Computed values

H2 adsorbed on Al/Co-terminated CoAl(110) precovered with 7.7 Cl per nm², 0.91 nm² cell
functional: rev-vdW-DF2
remark: it may split as it lands
r(H–H) within the adsorbate: 0.75 angstrom

H2 on Ir(111) with 2.5 Me-amd nm⁻² preadsorbed, 1.61 nm² cell, Me-amd: N,N'-dimethylacetamidinate
functional: rev-vdW-DF2
r(H–H) within the adsorbate: 0.76 angstrom